Relaxed structures from a DFT study of an O vacancy near the interface of amorphous ZrO2 on amorphous SiO2

They can include metastable forms and reference structures, such as a clean host or a free molecule. Learned potentials proposed many of the starting structures, and made any amorphous part.

A periodic cell (O299Si70Zr80), relaxed in HSE06:
449
Lattice="11 11 0 -11 11 0 0 0 24.5741" pbc="T T T"
O -3.782 3.842 0.135
O -3.86 14.673 0.106
Zr -2.94 7.516 0.211
Zr -7.648 10.794 0.227
Si -2.849 13.407 0.21
Si 8.095 13.47 0.229
Zr -2.931 18.481 0.16
Zr 3.386 10.759 0.282
O 1.454 3.223 0.529
O 1.431 14.273 0.485
O 0.86 19.791 0.604
Zr -6.669 7.6 0.931
O 1.058 8.654 0.916
O 7.09 12.386 0.949
Zr 4.396 7.582 0.955
O -1.575 2.85 1.115
O -3.68 12.308 1.127
O -1.538 13.836 1.072
O -4.794 8.097 1.176
O 6.265 8.136 1.17
O -9.329 11.371 1.247
Zr -0.062 4.459 1.253
O 1.745 11.393 1.348
Zr -0.072 15.473 1.254
O -1.914 19.933 1.315
O -1.909 9.056 1.381
Zr -0.178 21.458 1.397
Zr -3.736 10.177 1.513
Zr 7.296 10.203 1.451
Zr -0.201 10.585 1.613
O -7.541 9.306 1.935
O 3.638 9.368 1.918
O -6.986 11.948 1.908
O 4.135 11.953 1.902
O -2.387 17.405 1.908
O -2.381 6.451 1.954
O 9.039 11.262 2.013
Zr 2.476 13.211 2.039
Zr -8.713 13.115 2.192
O 0.738 5.916 2.305
O 0.728 16.935 2.302
O 3.456 6.76 2.528
O 3.466 17.729 2.535
O -6.862 14.415 2.634
O 4.201 14.446 2.579
Zr 5.748 13.016 2.796
Zr -5.36 13.027 2.862
O 0.203 1.458 2.986
O -5.167 10.837 3.017
O 5.95 10.869 2.996
O -0.037 12.173 3.027
O -3.688 14.148 3.017
O 0.145 20.13 2.998
O 0.075 9.206 3.122
Zr -1.909 12.86 3.073
O 7.444 14.111 3.05
Zr -1.732 1.949 3.171
O -1.152 4.24 3.206
Zr 1.567 7.759 3.161
O 7.548 9.099 3.226
O 1.308 14.44 3.2
O -1.207 15.252 3.169
Zr -1.751 8.194 3.311
O -3.541 9.049 3.252
Zr -3.126 16.095 3.332
Zr 1.619 18.691 3.261
Zr -1.72 19.145 3.255
O 1.479 3.555 3.379
Zr -3.075 5.106 3.37
Zr 3.795 10.533 3.544
Zr -7.247 10.469 3.551
O -5.061 16.569 3.749
Zr 3.972 5.162 3.775
O -5.007 5.539 3.776
Zr 4.035 16.164 3.78
O 2.568 12.121 3.9
O -8.426 12.049 4.011
O -2.877 11.542 4.295
Zr 0.392 5.076 4.405
O -0.126 7.143 4.389
O 2.724 8.852 4.444
O 8.195 11.626 4.405
Zr 0.34 16.027 4.359
O -0.112 18.124 4.408
O -8.276 8.791 4.537
O -2.689 6.695 4.599
O 2.174 16.985 4.644
O -2.695 17.692 4.555
O 2.184 6.042 4.68
O 5.3 12.739 4.679
O -5.676 12.755 4.751
Zr -4.291 9.978 4.892
Zr 6.783 10.004 4.867
Zr 1.035 12.943 4.927
Zr 1.107 2.008 5.068
O -1.004 2.376 5.23
O 4.766 10.153 5.229
O -1.079 13.329 5.176
O -1.89 9.105 5.301
O -6.281 10.133 5.262
O -1.853 20.093 5.287
O 3.841 3.902 5.417
O 3.82 14.881 5.37
O 6.147 8.135 5.54
O -3.397 15.424 5.548
O -3.353 4.425 5.582
O -4.87 8.111 5.585
O 4.446 6.297 5.691
O -10.734 11.187 5.709
O 0.244 11.155 5.655
O 1.23 14.832 5.749
O 4.446 17.264 5.686
O 1.248 3.898 5.863
Zr -4.471 6.178 5.933
Zr -4.482 17.201 5.885
O -0.827 5.354 6.094
Zr -1.831 11.359 6.064
Zr 9.189 11.378 6.131
O -0.847 16.317 6.053
Zr -1.256 7.376 6.232
Zr -6.894 8.363 6.232
Zr 4.111 8.389 6.186
Zr -1.259 18.365 6.21
Zr 4.385 13.19 6.407
Zr -6.589 13.223 6.473
Zr -1.925 14.631 6.636
Zr 2.705 16.146 6.645
Zr -1.881 3.654 6.693
Zr 2.741 5.172 6.689
O -3.722 10.664 6.719
O 7.301 10.663 6.738
O -8.617 12.635 6.722
O 2.354 12.599 6.652
O -2.926 6.804 7.244
O 0.426 8.085 7.17
Zr 0.859 10.116 7.198
O -2.632 12.824 7.199
O 8.377 12.857 7.232
O -2.938 17.792 7.213
O 0.422 19.062 7.169
Zr 0.848 21.091 7.237
O -8.218 9.681 7.429
O 2.79 9.692 7.382
O 3.146 7.023 7.567
O -6.142 11.539 7.633
O 4.858 11.536 7.599
O 3.133 17.99 7.552
O -5.095 13.856 7.718
O 5.873 13.856 7.663
O 9.835 10.329 7.811
O -1.165 10.361 7.771
O 3.412 3.669 8.039
O -5.936 8.711 7.999
O 5.068 8.722 7.959
O 3.39 14.657 7.987
O 0.039 3.051 8.137
O 1.23 5.521 8.127
O 0.036 14.03 8.102
O 1.209 16.499 8.084
O -5.15 5.746 8.157
O -5.167 16.742 8.17
Zr -4.238 11.946 8.291
Zr 6.746 11.959 8.283
O -2.178 4.236 8.616
Zr 1.82 13.207 8.58
O -2.182 15.232 8.566
Zr 1.823 2.215 8.652
O -10.06 11.395 8.772
O 0.952 11.381 8.755
Zr 1.623 7.427 8.865
Zr 1.624 18.4 8.86
Zr 3.992 10.332 9.035
Zr -3.193 6.026 9.122
Zr -7.005 10.327 9.068
Zr -3.194 17.014 9.093
Zr 5.105 14.963 9.33
Zr -0.155 4.628 9.395
Zr 4.874 7.352 9.41
Zr -5.891 14.974 9.378
Zr -0.171 15.601 9.358
O -1.21 17.454 9.446
O -1.208 6.467 9.467
Zr -6.13 7.346 9.453
O 3.352 12.273 9.616
O 3.161 8.489 9.739
O 0.383 8.911 9.723
O -4.941 10.418 9.696
O 6.049 10.425 9.68
O -2.595 12.075 9.712
O 8.412 12.072 9.714
O -7.651 12.269 9.656
O 0.395 19.899 9.712
O -7.841 8.467 9.758
Zr -0.888 10.741 9.777
Zr 10.108 10.746 9.805
O 6.9 7.576 9.914
O -4.104 7.571 9.951
O 3.807 16.737 10.031
O 3.82 5.752 10.059
O 5.972 13.184 10.134
O -5.04 13.181 10.188
O -4.14 4.588 10.291
O -4.117 15.585 10.3
O 1.395 3.531 10.433
O 1.388 14.515 10.402
O 1.096 6.267 10.616
O 1.095 17.244 10.592
Zr -3.024 13.85 10.687
Zr 7.99 13.865 10.658
O -1.955 9.246 10.762
O 9.051 9.236 10.768
O -1.158 3.688 11.026
O -1.165 14.667 11.001
Zr -0.577 7.657 11.083
Zr -3.963 9.349 11.113
Zr 7.032 9.342 11.09
O 3.992 14.61 11.128
Zr -0.579 18.64 11.065
O -0.157 0.922 11.169
O -0.166 11.902 11.155
O -7.008 14.617 11.168
O -5.908 8.313 11.442
O 5.093 8.315 11.416
O -7.127 10.56 11.435
O 3.861 10.56 11.414
Zr 4.205 12.638 11.524
Zr 2.608 5.065 11.593
Zr -6.786 12.643 11.564
Zr 2.602 16.041 11.576
Zr 0.258 13.574 12.023
Zr 0.253 2.588 12.056
O -2.017 6.63 12.112
O -2.02 17.613 12.091
O -3.663 10.864 12.293
O 7.342 10.858 12.269
Si -6.82 9.287 12.377
Si 4.179 9.287 12.351
O -8.626 12.865 12.521
O 2.379 12.871 12.497
O 7.91 13.38 12.53
O -3.092 13.379 12.563
O 0.401 18.828 12.739
O 0.399 7.852 12.756
O 5.478 12.559 13.015
O 7.265 8.188 13.13
O -5.52 12.557 13.065
O 0.976 15.316 13.137
O 0.981 4.329 13.161
O 3.473 5.886 13.179
O -3.729 8.204 13.155
O -8.049 8.676 13.228
O 2.956 8.676 13.214
Si -3.959 12.158 13.2
Si 7.037 12.16 13.161
O 3.474 16.863 13.169
Si -2.588 7.074 13.53
O 5.227 9.733 13.544
Si -2.594 18.058 13.506
O -5.777 9.735 13.572
O 0.305 1.842 13.918
O 0.311 12.833 13.89
Si -9.155 12.403 14.011
Si 1.854 12.409 13.989
O -9.005 10.837 14.198
O 2.026 10.846 14.177
Si 0.086 7.61 14.31
Si -4.833 8.657 14.307
Si 6.171 8.658 14.285
Si 0.082 18.587 14.293
O -3.268 5.914 14.419
O -3.276 16.899 14.395
O -1.38 4.176 14.502
Si 4.312 6.05 14.545
O -5.654 7.304 14.55
O -1.512 7.841 14.476
O -1.389 15.16 14.472
Si 4.314 17.036 14.535
O -1.517 18.822 14.454
Si 0.221 4.569 14.611
O 5.349 7.312 14.563
Si -8.669 9.335 14.586
Si 2.347 9.343 14.573
Si 0.213 15.547 14.588
O -3.482 11.863 14.717
O 7.494 11.879 14.685
O -5.941 15.628 14.788
O 5.068 15.618 14.787
O 0.415 17.122 14.844
O 0.419 6.145 14.861
O 1.003 8.651 15.121
O -8.234 13.15 15.086
O 2.766 13.168 15.065
O 0.991 19.625 15.116
Si -2.598 4.799 15.392
O 7.058 9.362 15.438
Si -2.602 15.785 15.365
O -3.957 9.356 15.473
O -7.609 9.309 15.807
O 3.408 9.309 15.793
O 3.473 6.318 15.925
Si -3.357 10.826 15.929
Si 7.648 10.836 15.887
O 3.49 17.313 15.924
O -3.789 3.841 15.965
O 0.69 3.859 15.983
O -3.795 14.838 15.952
O 0.671 14.833 15.962
Si -5.412 14.94 16.16
Si 5.59 14.928 16.161
O 9.161 10.893 16.484
O -6.085 13.495 16.462
O 4.908 13.484 16.456
O -1.854 10.859 16.56
Si -7.624 13.015 16.572
Si 3.363 13.015 16.556
O -1.866 16.452 16.64
O -1.872 5.478 16.668
O 0.269 1.427 17.048
O -4.299 11.293 17.147
O 6.723 11.284 17.121
O -7.882 11.53 17.12
O 3.08 11.528 17.086
O 0.251 12.418 17.067
Si 0.864 2.941 17.292
Si -7.657 9.957 17.286
Si 3.34 9.961 17.271
Si 0.848 13.935 17.284
Si 4.204 6.249 17.378
O 5.064 15.845 17.406
O -5.938 15.863 17.403
Si 4.237 17.249 17.371
O 2.449 13.921 17.543
O 2.463 2.923 17.557
O -5.609 7.363 17.595
O 5.323 7.393 17.62
Si -1.021 11.639 17.722
Si 9.986 11.64 17.671
O 4.714 9.88 18.047
O -6.279 9.83 18.054
Si -2.054 5.718 18.247
O -8.677 9.119 18.218
O 2.332 9.106 18.204
Si -2.079 16.725 18.21
Si -4.847 10.42 18.369
Si 6.159 10.435 18.351
O -3.371 17.606 18.409
O 3.104 6.534 18.531
O -3.328 6.609 18.504
O -1.887 12.801 18.481
O 9.136 12.785 18.473
O 3.152 17.56 18.529
O 0.127 3.478 18.636
O 0.111 14.491 18.622
O -3.949 9.108 18.679
O 7.024 9.106 18.688
Si -4.524 7.595 18.771
Si 6.452 7.59 18.762
O 10.382 10.561 18.816
O -0.818 17.511 18.814
O -0.777 6.476 18.861
O -0.595 10.616 18.912
O -2.323 4.313 18.988
O -2.335 15.337 18.99
Si -1.321 3.094 19.27
Si 2.597 7.903 19.271
Si -1.335 14.114 19.265
Si 2.598 18.907 19.271
O 6.083 11.404 19.612
O -4.944 11.354 19.657
O 1.242 7.588 20.029
O 1.235 18.542 19.985
Si -0.293 7.207 20.208
O 5.93 7.212 20.248
Si -0.306 18.198 20.172
O -5.088 7.258 20.25
Si 9.921 10.195 20.331
O -7.389 8.404 20.448
O 3.645 8.39 20.42
Si -1.083 10.193 20.406
O -1.103 8.582 20.501
O -1.081 19.589 20.492
O -2.563 10.757 20.698
O 8.448 10.761 20.651
O -1.276 2.885 20.888
Si -3.951 11.543 20.893
Si 7.066 11.554 20.861
O -1.281 13.891 20.882
O -3.741 13.123 21.047
O 7.27 13.129 21.06
Si -6.261 7.615 21.302
Si 4.753 7.59 21.293
O -0.466 17.149 21.407
O -0.073 21.91 21.383
O -0.442 6.188 21.467
O -0.106 10.836 21.533
Si -2.573 2.897 21.869
O 4.028 6.277 21.899
Si -2.576 13.873 21.862
O 4.039 17.283 21.895
O 6.301 10.968 22.138
O -3.095 4.381 22.22
O -4.696 10.997 22.202
O -3.102 15.343 22.257
O -5.597 8.544 22.476
O 5.427 8.512 22.462
O 1.058 1.866 22.792
Si -10.534 11.337 22.837
O 1.117 12.786 22.829
O 2.705 4.094 22.935
O 2.741 15.063 22.891
O -5.697 15.243 22.905
O 5.338 15.277 22.931
O 1.109 18.455 22.934
Si -0.268 6.554 23.036
Si 0.446 11.289 22.978
Si -0.267 17.544 22.971
Si 3.965 5.149 23.073
O 1.114 7.439 23.095
O -9.264 10.263 23.142
Si 3.976 16.149 23.062
Si -4.862 9.786 23.222
Si 6.156 9.776 23.18
O 1.687 10.198 23.347
O -2.372 13.054 23.266
O 8.615 13.123 23.293
Si -4.178 4.714 23.384
Si -4.218 15.631 23.404
O -1.492 18.446 23.426
O -1.462 7.479 23.521
Si 2.146 2.739 23.636
Si 2.152 13.748 23.64
O -4.089 6.245 23.79
Si 1.627 19.697 23.791
O 7.544 9.412 23.927
O -4.124 17.139 23.882
Si 1.659 8.626 24.007
O -3.478 9.416 23.976
O -0.19 16.315 24.044
O -0.225 5.284 24.063
O 3.282 8.627 24.129
O -7.773 8.656 24.087
O 10.488 11.078 24.065
O -7.711 12.696 24.069
O -0.517 11.114 24.231
O 3.285 12.786 24.267
O 3.977 5.913 24.488
O -5.674 10.382 24.51
O 5.345 10.382 24.458
O 3.941 16.92 24.475
